Calculated properties

Formula  Symmetry  Case  Functional  Remark  Result
amorphous SiO₂ with a surface OH concentration of 4.1 × 10¹⁴ cm⁻²  -  etch step (*O)SiF3 + HF(g) + NH3(g) → *OH + NH3(g) + SiF4(g) (HF breaking the last Si-O back bond, with NH3 as the proton's relay; once the site has reacted with 1 HF), bonded neighbors of one Si in the initial state: F (1.56 Å), F (1.57 Å), F (1.57 Å), O (1.59 Å), lateral cell area 1.45 nm²  RPBE//r2SCAN+rVV10  not checked against measurements; one patch of a glass that a learned potential made; one site of one small amorphous model; the product is barely a minimum; the surface is metastable, as it has a lower form  energy of reaction from the isolated reactants to the adsorbed products, without desorption -0.48 eV
clean Si(001)-(2×1) surface  -  reaction Ge2H6(g) → Ge2H5* + H* (dissociative adsorption) at facing atoms of two dimer rows (bare Si and bare Si), simulation cell of area 2.36 nm²  r2SCAN+rVV10  not checked against measurements; a state with two lone dangling bonds may have a lower, spin-polarized form  ΔE from reactants at infinite separation to product -2.63 eV
gas-phase formation of Nb(HCOO)(CH₃)₂Cl₂ and CH₄ from Nb(CH₃)₃Cl₂ and HCOOH by protonolysis  -  -  transition-state theory with Eckart tunneling on ωB97M-V//ωB97X-D3(BJ)  this method missed its lab check on rates  common logarithm of the high-pressure limiting rate coefficient in cm³ molecule⁻¹ s⁻¹ at 100 °C -18.0; common logarithm of the high-pressure limiting rate coefficient in cm³ molecule⁻¹ s⁻¹ at 200 °C -17.4; common logarithm of the high-pressure limiting rate coefficient in cm³ molecule⁻¹ s⁻¹ at 300 °C -17.1; common logarithm of the high-pressure limiting rate coefficient in cm³ molecule⁻¹ s⁻¹ at 400 °C -16.7
a-InGaZnO (In:Ga:Zn = 1:4:1)  -  O atom (neighbours Ga at 1.87 Å (which has 5 O), Ga at 1.92 Å (5 O), In at 2.10 Å (5 O)), defect-free, melt-quenched sample 8, broadened by 1 eV, energy scale aligned to the experimental peak of ZnO  r2SCAN with half a core hole  such values missed their lab check; a learned potential made the glass  oxygen K-edge photoabsorption onset (defined by σ reaching 0.25 Mb) 532.47 eV; centre of gravity of the oxygen K-edge X-ray absorption spectrum over 528–548 eV 539.07 eV; photon energy of the 1st of 2 absorption maxima at the oxygen K edge 536.0 eV; O K-edge XAS peak position (peak 2 of 2) 538.5 eV
amorphous In-Ga-O with In:Ga = 2:1  -  Ga atom (bonded to 4 O; 3.11 Å from the defect) at interstitial H (charge -1; as H on metal; nearest metals Ga at 1.6 Å, In at 2.1 Å, Ga at 3.0 Å, Ga at 3.1 Å and Ga at 3.4 Å)  HSE06 on r2SCAN geometries  such values missed their lab check; a learned potential made the glass; usually not the lowest form at this charge  ⁷¹Ga C_Q -17.4 MHz
sapphire (Al₂O₃)  -  Si–Zr defect pair (Si_Al–Zr_Al), charge -1, spin 1/2, about C1 symmetry, nucleus: O with 2 Al at 1.73 to 1.74 Å and 1 Zr at 2.10 Å, 2.1 Å from the atom with the most spin  r2SCAN on HSE06 geometries  this charge is never the stable one  ¹⁷O CQ -2.58 MHz; net spin within the atom's Voronoi cell 0.056 electrons
polar Pca2₁ orthorhombic ZrO₂  -  film constrained in plane to the (011) net of the polar phase, biaxially strained by -1%, in its own energetically favored orientation  HSE06 on r2SCAN+rVV10 geometries  not checked against measurements  calculated band gap Eg 5.5 eV
the reactant complex of the gas-phase protolysis MoO2(acac)2 + H2O2 → MoO2(acac)(OOH) + Hacac  -  singlet; Hacac: acetylacetone (enol), acac: acetylacetonate  ωB97M-V//ωB97X-D3(BJ)  not checked against measurements  ΔH(298 K) relative to separated reactants -41.9 kJ mol⁻¹
transfer of one CH₃CH(CH₂)CH₃ ligand from adsorbed Al(CH₃CH(CH₂)CH₃)2 to the Al/Ru-terminated RuAl(110) surface to leave adsorbed Al(CH₃CH(CH₂)CH₃)  -  -  rev-vdW-DF2  this method puts whole depositions too far uphill  reaction energy with each species adsorbed separately -0.33 eV
Cl-covered GaN(0001) having three Cl atoms for each four uppermost Ga  -  reaction Ga(acnac)* + Cl* + Hacnac(g) → Ga(acnac)2* + HCl(g) (acnac = 4-iminopent-2-en-2-olate) at a top Ga atom (originally bonded to 3 N and 2 Cl), cell area 1.05 nm²  rev-vdW-DF2//r2SCAN+rVV10  not checked against measurements; a state is an ion pair, not a neutral adsorbed molecule; a state may be metastable; crowded by its periodic images; the polar slab has an unscreened field  ligand uptake energy (negative = exothermic) 2.28 eV
Mo((CH₃)₃CN)2(N(CH₃)₂)2* → Mo((CH₃)₃CN)2(N(CH₃)₂)* + N(CH₃)₂* on Mo(321) with 9.0 NH/nm² preadsorbed  -  A = 1.67 nm²  harmonic transition-state theory on r2SCAN+rVV10//rev-vdW-DF2  the same calculation in rev-vdW-DF2 missed its lab check on clean surfaces' barriers; the layer rearranges into a higher form than its reference, and a lower one may exist; it may split as it lands; the search may have missed a lower arrangement of the layer; may be too fast, as any rise to the separated fragments isn't counted  log10(k1/s⁻¹), forward step, T = 200 °C 9.3; log10(k1/s⁻¹), forward step, T = 300 °C 10.0; log10(k1/s⁻¹), forward step, T = 400 °C 10.5
O₄SiZr  No. 141  P–vacancy defect pair (P_Si–V_O), charge 0, spin 1/2, about Cs symmetry, nucleus: Si with 4 O at 1.62 to 1.63 Å, 7.3 Å from the atom with the most spin  PBEsol on HSE06 geometries  -  net spin within the atom's Voronoi cell 0.002 electrons
amorphous In-Ga-O with In:Ga = 1:1  -  In atom (bonded to 5 O; 3.35 Å from the defect) at an O vacancy with one H 3.7 Å away (charge -1; as H on metal; the missing O was bonded to 1 In and 2 Ga; the metals nearest to the vacant site are In at 1.5 Å, In at 2.0 Å, In at 2.4 Å, In at 3.3 Å and Ga at 3.3 Å)  DFT (r2SCAN)  not checked against measurements; a learned potential made the glass; it may ionize in a larger cell; metals trap two of the electrons, and in HSE06 such forms are almost never as stable as charge +1; without the cell's charged background, about 0.2 eV higher per unit of positive charge; with the core hole its sign may differ  ΔEB(In 1s, initial state) with respect to the pristine-film In average 0.27 eV; In 1s binding energy shift without final-state effects, relative to the same atom in the absence of the defect 0.11 eV
titanium adatom on palladium (100)  -  -  DFT (PBEsol)  the same calculation in r2SCAN+rVV10 missed its lab check on metal adatoms; one such structure, met by chance  atomic adsorption energy with respect to the isolated atom, once incorporated into or reconstructing the surface -8.109 eV
VSi2  P6222  randomly placed interstitial O atoms, 5.8 per 100 lattice sites, begun with parallel moments  DFT (PBEsol)  the interstitials may not be on their most stable site; not fully relaxed  atomic RMSD from ideal lattice sites 0.14 Å; maximum principal strain of any cell against the equal-volume ideal crystal, uncertainty up to 2 percentage points 0.4 %; average number of silicon atoms coordinating an interstitial 1.9; average number of vanadium atoms coordinating an interstitial 2
gas-phase adduct of RhCl(CO)₂ with PH₃ preceding protonolysis to Rh(PH₂)(CO)₂ and HCl  -  singlet state  ωB97X-D3(BJ)  -  scissile Rh–Cl bond distance 2.33 Å; Rh-Cl Mayer bond order (bond broken by the reaction) 0.68; scissile H–P bond distance 1.40 Å; H-P Mayer bond order (bond broken by the reaction) 0.95; r_Rh–P (bond formed during the reaction) 2.29 Å; Rh-P MBO (bond formed on reaction) 0.72
the reaction CH3* → CH2* + H* on Al-terminated Al3Ta(110) precovered with 8.6 CH3 per nm²  -  1.4 nm² cell  harmonic transition-state theory on RPBE//rev-vdW-DF2  the layer has a lower arrangement that the search missed; the layer rearranges into a higher form than its reference, and a lower one may exist; a lower path, on which other bonds change too, may exist; the barrier may be too low, as DFT didn't follow the whole path  log10(k1/s⁻¹), forward step, T = 200 °C 4.6; log10(k1/s⁻¹), forward step, T = 300 °C 6.0; log10(k1/s⁻¹), forward step, T = 400 °C 7.0
a-InGaZnO₄ terminated by OH at an areal density of 6.9 nm⁻²  -  band of the bend of OH bonded to Ga and In (the higher in wavenumber of 2 such; one mode per cell) at the reacting site before the step O-H* + O-SiMe2(NMe2)* → (O)2SiMe2* + HNMe2 (earlier: SiMe2(NMe2)2 binds at O-H and loses NMe2 as HNMe2), simulation cell of 1.2 nm²  DFT (PBEsol)  not checked against measurements; one small patch, and a learned potential made the glass; rough, from few k-points  in-plane IR intensity per cell (x + y) 77 km/mol
(1̄11) HfF₄  -  reaction Hf(OCH3)* + F* + CH3OH(g) → Hf(OCH3)2* + HF(g) at a top Hf atom (originally bonded to 6 F), cell area 1.78 nm²  ωB97M-V//r2SCAN+rVV10  not checked against measurements; a state may be metastable  ligand uptake energy (negative = exothermic) 0.22 eV
shorted FeCAP made of (001)-oriented Pca21 Hf₀.₅Zr₀.₅O₂ and (100)-oriented, oxygen-terminated RuO₂ electrodes  -  8 cation planes thick, ordered alloy, rutile RuO2 strained to fit the film, abrupt single-domain model, polarization counted from cubic fluorite, with 1/2 O removed and 1/2 F added for each outermost cation at its top interface, polarized away from the top interface  LDA on r2SCAN+rVV10 geometries  not checked against measurements; sensitive to spin; sensitive to spin in the reference capacitor; the reference film became distorted at an interface  Φn(top interface) − Φn(stoichiometric top interface) -0.52 eV
gaseous Al(O2CH)3  -  name: tris(formato)aluminium  G0W0@ωB97X-D3(BJ)//ωB97X-D3(BJ)  not checked against measurements  vertical ionization energy from occupied level 8 (counted from the HOMO, degenerate levels as one) 17.8 eV; vertical ionization energy from occupied level 9 (counted from the HOMO, degenerate levels as one) 17.9 eV; vertical ionization energy from occupied level 10 (counted from the HOMO, degenerate levels as one) 21.1 eV; vertical ionization energy from occupied level 11 (counted from the HOMO, degenerate levels as one) 21.7 eV; vertical ionization energy from occupied level 12 (counted from the HOMO, degenerate levels as one) 31.1 eV; vertical ionization energy from occupied level 13 (counted from the HOMO, degenerate levels as one) 34.7 eV
Ni-Al compound Ni₂Al₃  No. 164  scandium impurity atoms dissolved, chemical potentials bounded by the elemental phases or spontaneous vacancy formation, competing compounds not considered  PBEsol on r2SCAN geometries  the same calculation in r2SCAN missed its lab check; this route is in doubt  activation energy for Al-vacancy-mediated diffusion at equilibrium under Ni-rich conditions, referenced to the most stable site 2.61 eV; equilibrium activation energy for diffusion by the Al vacancy mechanism, relative to its most stable site (Al-rich limit) 3.64 eV
additional molybdenum atom in the amorphous SrTiO₃ matrix  -  defect charge +3, EF at mid-gap, mean over cells (lowest-energy site in each)  DFT (r2SCAN)  not checked against measurements; a learned potential made the glass  solution energy referenced to bulk Mo -0.57 eV; solution energy relative to a free Mo atom -6.18 eV
Si-terminated RhSi(011) (MnP type) with subsurface interstitial B  -  lattice parameters ordered b < a < c, 1.3 atoms nm⁻² B, minimum-energy site at most 2.15 Å deep  r2SCAN+rVV10 on rescaled rev-vdW-DF2 geometries  the same calculation in rev-vdW-DF2 missed its lab check on pure metals; metastable, as a structure with a displaced host atom lies lower  energy of absorption per B atom from BH₃ gas with release of 3/2 H₂ gas (negative if exothermic) -0.01 eV; ΔE vs. B(ads) 0.00 eV